Simulation summary

Crystal	Functional	Remark	Result
glassy SnO2-MgO-SiO2 (molar ratio 59:21:20)	r2SCAN+rVV10	a learned potential made the glass; this method failed its lab check; its conductivities tend to be low	thermal conductivity (Allen-Feldman, 600 K) 0.880 W/(m K)
glassy Ge39Te32As29	r2SCAN+rVV10	a learned potential made the glass; this method failed its lab check; its conductivities tend to be low	thermal conductivity (Allen-Feldman, 100 K) 0.157 W/(m K); thermal conductivity (Allen-Feldman, 150 K) 0.166 W/(m K); thermal conductivity (Allen-Feldman, 200 K) 0.170 W/(m K); thermal conductivity (Allen-Feldman, 250 K) 0.172 W/(m K); thermal conductivity (Allen-Feldman, 400 K) 0.174 W/(m K); thermal conductivity (Allen-Feldman, 500 K) 0.174 W/(m K)
glassy Se72Ge16In12	r2SCAN+rVV10	a learned potential made the glass; this method failed its lab check; its conductivities tend to be low	thermal conductivity (Allen-Feldman, 100 K) 0.128 W/(m K); thermal conductivity (Allen-Feldman, 150 K) 0.135 W/(m K); thermal conductivity (Allen-Feldman, 200 K) 0.138 W/(m K); thermal conductivity (Allen-Feldman, 250 K) 0.140 W/(m K); thermal conductivity (Allen-Feldman, 400 K) 0.142 W/(m K); thermal conductivity (Allen-Feldman, 500 K) 0.142 W/(m K)
glassy Ta2O5-Ga2O3-TiO2 (molar ratio 42.6:21.3:36.1)	r2SCAN+rVV10	a learned potential made the glass; this method failed its lab check; its conductivities tend to be low	thermal conductivity (Allen-Feldman, 100 K) 0.388 W/(m K); thermal conductivity (Allen-Feldman, 150 K) 0.527 W/(m K); thermal conductivity (Allen-Feldman, 200 K) 0.627 W/(m K); thermal conductivity (Allen-Feldman, 250 K) 0.700 W/(m K); thermal conductivity (Allen-Feldman, 400 K) 0.825 W/(m K); thermal conductivity (Allen-Feldman, 500 K) 0.867 W/(m K)
amorphous Al78Y22 oxide	r2SCAN+rVV10	a learned potential made the glass; this method failed its lab check; its conductivities tend to be low	thermal conductivity (Allen-Feldman, 600 K) 1.41 W/(m K)
glassy SiO0.49N	r2SCAN+rVV10	a learned potential made the glass; this method failed its lab check; its conductivities tend to be low	thermal conductivity (Allen-Feldman, 100 K) 0.461 W/(m K); thermal conductivity (Allen-Feldman, 150 K) 0.738 W/(m K); thermal conductivity (Allen-Feldman, 200 K) 0.953 W/(m K); thermal conductivity (Allen-Feldman, 250 K) 1.12 W/(m K); thermal conductivity (Allen-Feldman, 400 K) 1.41 W/(m K); thermal conductivity (Allen-Feldman, 500 K) 1.51 W/(m K)
glassy In2O3-HfO2 (molar ratio 85.2:14.8)	r2SCAN+rVV10	a learned potential made the glass; this method failed its lab check; its conductivities tend to be low	thermal conductivity (Allen-Feldman, 100 K) 0.457 W/(m K); thermal conductivity (Allen-Feldman, 150 K) 0.601 W/(m K); thermal conductivity (Allen-Feldman, 200 K) 0.700 W/(m K); thermal conductivity (Allen-Feldman, 250 K) 0.767 W/(m K); thermal conductivity (Allen-Feldman, 400 K) 0.869 W/(m K); thermal conductivity (Allen-Feldman, 500 K) 0.898 W/(m K)
glassy Al2O3-SnO2-ZnO (molar ratio 24.2:39.8:36)	r2SCAN+rVV10	a learned potential made the glass; this method failed its lab check; its conductivities tend to be low	thermal conductivity (Allen-Feldman, 100 K) 0.413 W/(m K); thermal conductivity (Allen-Feldman, 150 K) 0.575 W/(m K); thermal conductivity (Allen-Feldman, 200 K) 0.693 W/(m K); thermal conductivity (Allen-Feldman, 250 K) 0.779 W/(m K); thermal conductivity (Allen-Feldman, 400 K) 0.918 W/(m K); thermal conductivity (Allen-Feldman, 500 K) 0.961 W/(m K)